Simulation summary

Calculations on one N2 molecule in compacted SiO2 glass (saddle-point configuration at one amorphous cell's Si7O7 ring bottleneck, nearest atom 1.85 Å from the center in the gas-free matrix, minimum penetrant–matrix distance N–O 2.38 Å) with r2SCAN+rVV10 (remark: the glass is a bond-switching model) yield a net Bader charge on the molecule of -0.05 e, a bond length r of the molecule of 1.111 angstrom, a displacement of the most displaced atom of the amorphous host of 0.57 angstrom and a glass strain energy of 1.19 eV.